Computed values

With DFT-r2SCAN, we obtain for the lithium lead scandium oxide LiPbScO₄ (#74) a closest Li–O contact distance of 2.08 Å, a closest Sc–O contact distance of 2.12 Å and a closest Pb–O contact distance of 2.17 Å.
Calculations on Ba₇HfB₆O₁₈ (#148) with DFT-r2SCAN yield a mean Bader charge on barium atoms of 1.63 e, a mean Bader charge on hafnium atoms of 2.75 e, a mean Bader charge on boron atoms of 2.39 e and a mean Bader charge on oxygen atoms of -1.58 e.
Calculations on C₁₀H₁₈CuN₄O₁₄P₄ (#2) with r2SCAN+rVV10 yield a saturation magnetic polarisation J_s of 0.024 T.
With DFT-r2SCAN, we obtain for Nb₅W₄Al intermetallic (#123) a bare plasma frequency ω_pl of 4.39 eV, a Fermi velocity v_F (rms) of 5.41 ×10⁵ m/s, a bulk resistivity × electron mean free path of 15.0 ×10⁻¹⁶ Ω m², a ħω_p,min of 3.08 eV, a largest principal plasma frequency of 4.92 eV and a ρλ product along the best axis of 12.4 ×10⁻¹⁶ Ω m².
With DFT-r2SCAN, we obtain for the hafnium rhodium silicide HfRhSi₂ (#62) a V/N of 15.0 Å^3/atom.
Calculations on the zirconium nickel copper silicide Zr₂NiCu₃Si₄ (#115) with DFT-r2SCAN yield a bare plasma frequency ω_pl of 4.45 eV, a Fermi velocity v_F (rms) of 6.83 ×10⁵ m/s, a bulk resistivity × electron mean free path of 17.3 ×10⁻¹⁶ Ω m², a ħω_p,min of 4.44 eV, a largest principal plasma frequency of 4.45 eV and a ρλ product along the best axis of 17.2 ×10⁻¹⁶ Ω m².
With DFT-r2SCAN, we obtain for lithium orthotantalate (#13) an elastic constant C11 of 199 GPa, an elastic constant C12 of 20.4 GPa, an elastic constant C13 of 77.9 GPa, an elastic constant C22 of 200 GPa, an elastic constant C23 of 77.5 GPa and an elastic constant C33 of 160 GPa.
Calculations on La2Ni3Al5 (Cmc21) with DFT-r2SCAN yield an aluminum 3p occupation number per atom of 2.1 and a barycentre of the filled part of the Al 3p band referenced to the Fermi energy of -2.91 eV.